First-principles data

compound & space group & case & theory & remark & result \\
\hline
La$_2$MnZnN & No. 123 & - & r2SCAN+rVV10 & - & N(E) within ~0.4 eV of E$_F$ 0.563 states/eV per atom; highest spin magnetic moment among all atomic sites 3.135 μ_B \\
YZr$_2$Ga$_9$ & No. 123 & Ti$_{Zr}$, site fraction 1/4 & HSE & - & N(E) within ~0.4 eV of E$_F$ 0.338 states/eV per atom \\
TiNbAlC & P-3m1 & Hf substituting for Ti, 1 in 8 & GGA-PBEsol & - & N(E) within ~0.4 eV of E$_F$ 0.347 states/eV per atom \\
AgIn2Sn2 & I4mm & neutral In vacancy (next to 4 Ag, 4 In and 4 Sn), 25-atom cell & GGA-PBEsol & - & N(E) within ~0.4 eV of E$_F$ 0.428 states/eV per atom \\
MoWPt2 & C2/m & - & WC & - & N(E) within ~0.4 eV of E$_F$ 0.658 states/eV per atom \\
In$_5$Te$_6$ & No. 12 & C$_{i}^{0}$, 33-atom supercell & GGA-PBEsol & - & N(E) within ~0.4 eV of E$_F$ 0.276 states/eV per atom \\
TiHfCN & No. 99 & - & r2SCAN+SOC & - & N(E) within ~0.4 eV of E$_F$ 0.278 states/eV per atom \\
IrRhGe4 & I41/amd & - & OFR2 & - & N(E) within ~0.4 eV of E$_F$ 0.419 states/eV per atom \\
MgFeIr2 & P4/mmm & Co substituting for Fe, 1 in 8 & GGA-PBEsol & doubtful & N(E) within ~0.4 eV of E$_F$ 0.869 states/eV per atom; spin polarisation in the vicinity of the Fermi level 1.41 %; M$_{tot}$ per cell 2.923 μ_B; highest spin magnetic moment among all atomic sites 2.147 μ_B \\
Zr$_3$Ti$_3$Ge$_2$Si & No. 157 & v$_{Ge}^{0}$, 27-atom supercell & TM & - & N(E) within ~0.4 eV of E$_F$ 0.741 states/eV per atom \\
TiIrPt2 & P4/mmm & Au substituting for Pt, 1 in 16 & HSE & - & N(E) within ~0.4 eV of E$_F$ 0.394 states/eV per atom \\
La2Pd4Sb3As & P-4m2 & neutral Pd-on-Sb antisite (5-fold site), 30-atom cell & BEEF-vdW & - & N(E) within ~0.4 eV of E$_F$ 0.504 states/eV per atom \\
Hf$_4$Pt$_3$Au & No. 6 & Hg$_{Au}$, site fraction 1/4 & HSE & - & N(E) within ~0.4 eV of E$_F$ 0.452 states/eV per atom \\
Mn$_3$Fe$_8$Si$_5$ & No. 221 & Ge$_{Si}$ (site 3 of 3), x_Ge = 20% & r²SCAN & - & N(E) within ~0.4 eV of E$_F$ 0.548 states/eV per atom; spin polarisation in the vicinity of the Fermi level 89.05 %; M$_{tot}$ per cell 9.006 μ_B; highest spin magnetic moment among all atomic sites 3.070 μ_B \\
Ta4Mo3 & P6/mmm & - & GGA-PBEsol & - & N(E) within ~0.4 eV of E$_F$ 0.830 states/eV per atom \\
Ta$_3$MoW$_4$B$_4$ & No. 38 & - & GGA-PBEsol & - & N(E) within ~0.4 eV of E$_F$ 0.421 states/eV per atom; energy of mixing ΔE$_{mix}$ (reference states: TaWB and MoWB, both in space group P4/mbm) -5.023 meV/atom \\
YbCuSb & No. 194 & Pd$_{Cu}$, site fraction 1/8 & GGA-PBEsol & doubtful: the average over energy may be far from the value at the Fermi level itself, and can even change the other way & N(E) within ~0.4 eV of E$_F$ 4.729 states/eV per atom \\
La2Ni2Ga & C2/c & In substituting for Ga, 1 in 6 & BEEF-vdW & - & N(E) within ~0.4 eV of E$_F$ 0.789 states/eV per atom \\
Ca$_2$Pd$_4$PAs$_3$ & No. 115 & - & r2SCAN+SOC & - & N(E) within ~0.4 eV of E$_F$ 0.441 states/eV per atom \\
ThSi2-type YSi$_2$ & - & - & MVS & - & N(E) within ~0.4 eV of E$_F$ 0.412 states/eV per atom \\
Pb$_2$TiNbO$_6$ & No. 123 & Zr$_{Ti}$, site fraction 1/4 & r2SCAN+SOC & - & N(E) within ~0.4 eV of E$_F$ 0.354 states/eV per atom \\
ordered Ba$_{0.5}$Ca$_{0.5}$N$_2$ & No. 5 & C$_{N}$ (site 2 of 2), site fraction 1/16 & r2SCAN+SOC & - & N(E) within ~0.4 eV of E$_F$ 0.440 states/eV per atom \\
Nb$_5$Ge$_2$Sb & No. 69 & As$_{Sb}$, site fraction 1/4 & GGA-PBEsol & - & N(E) within ~0.4 eV of E$_F$ 0.563 states/eV per atom \\
TiNi$_6$Zn & No. 123 & Cu$_{Ni}$ (site 2 of 2), site fraction 1/24 & r²SCAN & - & N(E) within ~0.4 eV of E$_F$ 0.634 states/eV per atom; spin polarisation in the vicinity of the Fermi level -45.67 %; highest spin magnetic moment among all atomic sites 0.303 μ_B \\